Simulation summary

Ti2ZnN [P63/mmc], S substituting for N, 1 in 8 by r2SCAN+SOC → density of states within about 0.4 eV of the Fermi level 0.523 states/eV per atom
HfZrTiNi intermetallic [#139] by LDA → density of states within about 0.4 eV of the Fermi level 1.096 states/eV per atom
barium iridate (10-10) [#186], 14.8 Å film by PBEsol → surface energy 0.5 J/m²
yttrium copper telluride (Y2Cu2Te) [#187], iron atom occupying a copper lattice site (Fe_Cu) (site 2 of 2), 1 in 12 by HSE06 → substitution energy 1.0 eV
tetragonal zircon bismuth vanadate [#141], zirconium atom occupying a bismuth lattice site (Zr_Bi), 1 in 6 by PBEsol → net spin moment of the cell 1 μB, largest spin moment on one atom 0.154 μB
AlCdZnAgS4 [#82] by GW (G0W0@HSE06) → computed band gap 3.2 eV
Y8GeAs3Te3 [#166], neutral hydrogen at an interstitial site (H_i), 30-atom cell by HSE06 → density of states within about 0.4 eV of the Fermi level 0.339 states/eV per atom
Ga5N2P3 (100) [#44], 5.4 Å film by HSE06 → electron affinity 4.2 eV
Sr2Mg5In3 intermetallic [#115], neutral indium-on-strontium antisite defect (In_Sr), 30-atom cell, from the pure elements by PET-MAD-S 1.6 (machine-learned potential) → formation energy 1.5 eV
niobium oxide (Nb4O5) [#137], (001) surface, 9.6 Å film by r2SCAN+SOC → density of states within about 0.2 eV of the Fermi level 0.349 states/eV per atom
silver manganese zirconium sulfide (AgMnZrS4) [#74] by B1WC (remark: not the ground state) → net magnetic moment 0.6 μB per atom
neptunium dodecaboride (001) [#225], 7.4 Å film by PBEsol+SOC (remark: doubtful) → surface energy 4.2 J/m²
Pt3K6Ge2C16N18 [#1], close pair by PBEsol → interaction energy of the pair (negative for attraction) 0.013 eV
Zn5S2SeTe2 [#160] by PBEsol → lowest optical phonon at the zone centre (negative if imaginary) 32.91 cm⁻¹
Nb2V3Al intermetallic [#194], manganese atom occupying a niobium lattice site (Mn_Nb), 1 in 12 by PBEsol → substitution energy 1.0 eV
RhPt2Zn4 intermetallic [#139], aluminum atom occupying a zinc lattice site (Al_Zn), 12.5% Al by rev-vdW-DF2 → density of states within about 0.4 eV of the Fermi level 0.289 states/eV per atom
LaZrN2 [R-3m], neutral N interstitial, 28-atom cell, from the pure elements by r2SCAN+SOC (remark: doubtful: it includes the strain energy of another functional's geometry) → formation energy 2.0 eV
LaPd6Bi intermetallic [#123], neutral palladium self-interstitial (Pd_i), 32-atom cell by r²SCAN → largest shift of a host atom 1.568 Å
barium scandium lead oxide (Ba2ScPbO6) [#225], neutral hydrogen at an interstitial site (H_i), 40-atom cell, from the pure elements by vdW-DF2 (remark: doubtful: it includes the strain energy of another functional's geometry) → formation energy -1.3 eV
Na2NbF6 [P42/mnm], V substituting for Nb, 1 in 4 by r2SCAN+D3(BJ)-ATM (remark: doubtful: the cell isn't fully relaxed) → density of states within about 0.4 eV of the Fermi level 0.189 states/eV per atom, spin polarisation near the Fermi level 10.79 %, net spin moment of the cell 0.826 μB, largest spin moment on one atom 1.456 μB
VNbCSn (11-20) [#187], 4.7 Å film by PBEsol → computed band gap 0.0 eV
francium manganese chloride (Fr2MnCl4) [#139] by HSE06 → computed widest gap near the Fermi level 5.098 eV, computed gap between filled and empty levels 5.098 eV, largest spin moment on one atom 4.551 μB
cinnabar-type mercury selenide, molybdenum atom occupying a mercury lattice site (Mo_Hg), 1 in 12 by r2SCAN50 (remark: doubtful: the moment doesn't fit the electron count, so bands are partly filled on this k-mesh) → computed widest gap near the Fermi level 2.020 eV, computed gap between filled and empty levels 0.000 eV, net spin moment of the cell 3 μB, largest spin moment on one atom 2.466 μB [experiment: undoped HgSe (F-43m): band gap 0.0 eV (zero-gap material)]
platinum germanide (Pt2Ge) [#139], aluminum atom occupying a germanium lattice site (Al_Ge), 1 in 8 by SCAN+rVV10 → density of states within about 0.4 eV of the Fermi level 0.284 states/eV per atom